At the LAK on r²SCAN geometries level, an O atom (bonded to 1 Ga and 2 Zn; 3.88 Å from the defect) at an O vacancy holding one H (charge +1; as H on metal; the missing O was bonded to 1 Ga and 3 Zn; nearest metals Ga at 1.8 Å, Zn at 1.9 Å, Zn at 2.9 Å, Zn at 3.1 Å and Ga at 3.3 Å) in a-InGaZnO4 (cooling rate 3 K/ps) (remark: such values missed their lab check; a learned potential made the glass; includes a lasting rearrangement of the glass) shows a ¹⁷O quadrupole coupling constant (C_Q) of 2.91 MHz.